formula & symmetry & system & functional & result \\
\hline
HTaV & Cm & -3% biaxial strain in the (001) plane, other dimensions held & DFT-PBEsol & DOS within ~0.2 eV of E_F 0.576 states/eV per atom; mean carrier speed at the Fermi energy 4.709 10⁵ m/s; energy relative to the unstrained structure 31.80 meV/atom; average in-plane stress (tensile positive) -16.03 GPa \\
ordered Ta0.5Nb0.5Ir & P4/mmm & -1.6% biaxial strain in the (001) plane & DFT-PBE & DOS within ~0.2 eV of E_F 0.810 states/eV per atom \\
MnPTe3 & C2/m & - & rev-vdW-DF2 & DOS within ~0.2 eV of E_F 0.754 states/eV per atom; degree of spin polarisation around E_F -4.52 %; maximum spin magnetic moment on a single atom 3.463 μ_B \\
ordered Co2Sn0.5Ge0.5 & P-6m2 & - & LAK & DOS within ~0.2 eV of E_F 1.026 states/eV per atom; degree of spin polarisation around E_F -76.80 %; maximum spin magnetic moment on a single atom 1.865 μ_B \\